Simulation summary

bare Cu(100) slab, surface Cu atom (bonded to 8 Cu, and to Ru of the adsorbate; level with the adsorbate-free surface's top heavy atom; one of 3 alike) beside intact adsorbed Ru(EtCp)2, areal coverage of 0.99 per square nanometer by RPBE ΔSCF on r2SCAN+rVV10 geometries (remark: its lab check passed, but had no case like this; partly dissociated, with a bond stretched by over 18%) → Cu 2p3/2 BE (vs. E_F, one-point calibration to experiment) 932.50 eV, ΔBE(Cu 2p3/2) vs. the substrate peak -0.31 eV